crystal; system; theory; remark; result
nickel disilicide; B-steps, running along a close-packed direction with triangular microfacets, on the (111) surface, fluorite structure, unreconstructed, terrace ending in a whole Si-Ni-Si layer, one layer high, from the vicinal (553) surface with terraces 14.3 Å wide, second lowest-energy edge termination in PBEsol at midway chemical potentials, whose least coordinated atom is Ni with 4 neighbours, with 1 fewer Si atom per period than the crystal and its terraces would have; r²SCAN+rVV10 on rescaled PBEsol geometries; "rough, as it depends on the slab's thickness; such dipoles came out smaller than the few measured ones"; step-induced dipole moment μ per edge repeat (μ > 0 lowers the work function) -0.129 D
SiO₂ glass; one Ar atom, site of lowest insertion energy in one supercell, nearest atom of the unperturbed glass 3.56 Å from its center, tightest contact Ar–O 3.56 Å; rev-vdW-DF2 on r²SCAN+rVV10 geometries; "not checked against measurements; a learned potential made the glass"; binding energy of the dissolved species in the host (free gas as zero, negative if bound) -0.28 eV
H-terminated Si(001)-(2×1) under −1.5% biaxial strain; "reaction SiH4(g) + H* → SiH3* + H2(g) (exchange with a surface group; the molecule's Si atom gives one of its own H atoms to the leaving group, and takes the surface's) at a surface Si atom, lateral cell area of 2.29 nm²"; rev-vdW-DF2//r²SCAN+rVV10; not checked against measurements; "adsorption energy prior to reaction, negative for binding -0.19 eV; E(separated products) − E(separated reactants) -0.21 eV; E_rxn with the gaseous product still adsorbed, relative to the separated reactants -0.24 eV; product desorption energy 0.03 eV"
gaseous Cu(O2CH)2⁺; singlet, cation of: bis(formato)copper; ωB97X-D3(BJ); -; "Hirshfeld atomic charge of Cu 0.87 e; Hirshfeld charge on each formato ligand 0.06 e"